Calculations on Y₂Tl₂Te₃S in P3m1, No. 156 with r2SCAN shifted to the HSE06 gap + SOC yield a theoretical onset energy in excess of the band gap Eg of 1.50 eV, a photon energy at which the direct absorption coefficient reaches 10 μm⁻¹ of 2.69 eV, a 589 nm absorption coefficient due to k-conserving transitions of 0.00 per μm and a maximum theoretical PV efficiency for a 0.5-micrometer-thick absorber (direct absorption only) of 4.2 %.

Calculations on the 193Ir Mössbauer spectrum of IrWO6 in P21/c with DFT-r2SCAN yield an Ir isomer shift δ (vs. Ir metal) of 0.78 mm/s.

Calculations on C₃H₉Al₃NO₁₄P₃ in Cc, No. 9 with r2SCAN+rVV10 yield a hole effective mass along c of 7.9 m_0 and an effective mass of holes in the b direction of 39 m_0.

With r2SCAN+rVV10, we obtain for ReNCl₄ in I4, No. 79 an average electron effective mass of 2.00 m_0.